| formula | symmetry | case | theory | computed lowest direct bandgap [eV] |
|---|---|---|---|---|
| RbO2Cl | Cmcm, no. 63 | lattice parameters set to CsO2Cl values | HISS+SOC | 5.199 |
| AlB4N5 | I-4m2, no. 119 | at 2.5 GPa | HSE06 hybrid DFT | 5.103 |
| CdSnS2 | C2/m, no. 12 | - | HSE06 hybrid DFT | 1.150 |
| Ca4PbTeSe4 | I4/m | - | HSE06 hybrid DFT | 2.239 |
| GaAl5As6 | C222, no. 21 | lattice parameters set to GaAl5P6 values | HSE12 | 2.132 |
| GaAl2NP2 | Imm2, no. 44 | at 6 GPa | r2SCAN0 | 2.186 |
| Li2MgCl2Br2 | Cmmm, no. 65 | - | DFT (PBEsol) | 4.930 |
| Cs3KAuI2Cl | Pm | - | rev-vdW-DF2 | 3.344 |